{"compound": "W3Zr2 glass", "method": "r2SCAN meta-GGA", "remark": "a learned potential made the glass; this method failed its lab check", "total thermal conductivity κ at 300 K [W/m·K]": 5.39, "electronic part of the thermal conductivity (κ_el) at 300 K [W/m·K]": 4.87, "lattice thermal conductivity at 300 K [W/m·K]": 0.52}
{"compound": "amorphous W68Ti17Al15", "method": "r2SCAN meta-GGA", "remark": "a learned potential made the glass; some cells are partly ordered; this method failed its lab check", "total thermal conductivity κ at 300 K [W/m·K]": 4.99, "electronic part of the thermal conductivity (κ_el) at 300 K [W/m·K]": 4.53, "lattice thermal conductivity at 300 K [W/m·K]": 0.47}
{"compound": "Ni-Si-Mg glass (19 at.% Si and 12 at.% Mg, balance Ni)", "method": "r2SCAN meta-GGA", "remark": "a learned potential made the glass; this method failed its lab check", "total thermal conductivity κ at 300 K [W/m·K]": 7.85, "electronic part of the thermal conductivity (κ_el) at 300 K [W/m·K]": 7.06, "lattice thermal conductivity at 300 K [W/m·K]": 0.78}
{"compound": "amorphous Ca70Zr20La10", "method": "r2SCAN meta-GGA", "remark": "a learned potential made the glass; the alloy has partly unmixed; some cells are partly ordered; this method failed its lab check", "total thermal conductivity κ at 300 K [W/m·K]": 5.80, "electronic part of the thermal conductivity (κ_el) at 300 K [W/m·K]": 5.44, "lattice thermal conductivity at 300 K [W/m·K]": 0.36}
{"compound": "amorphous Ni42W35B15P8", "method": "r2SCAN meta-GGA", "remark": "a learned potential made the glass; this method failed its lab check", "total thermal conductivity κ at 300 K [W/m·K]": 4.79, "electronic part of the thermal conductivity (κ_el) at 300 K [W/m·K]": 4.25, "lattice thermal conductivity at 300 K [W/m·K]": 0.55}
{"compound": "Cu-Si glass (34 at.% Si, balance Cu)", "method": "r2SCAN meta-GGA", "remark": "a learned potential made the glass; some cells are partly ordered; this method failed its lab check", "total thermal conductivity κ at 300 K [W/m·K]": 6.61, "electronic part of the thermal conductivity (κ_el) at 300 K [W/m·K]": 6.04, "lattice thermal conductivity at 300 K [W/m·K]": 0.57}
{"compound": "amorphous Al88Y6.4Ni5.6", "method": "r2SCAN meta-GGA", "remark": "a learned potential made the glass; this method failed its lab check", "total thermal conductivity κ at 300 K [W/m·K]": 13.2, "electronic part of the thermal conductivity (κ_el) at 300 K [W/m·K]": 12.4, "lattice thermal conductivity at 300 K [W/m·K]": 0.78}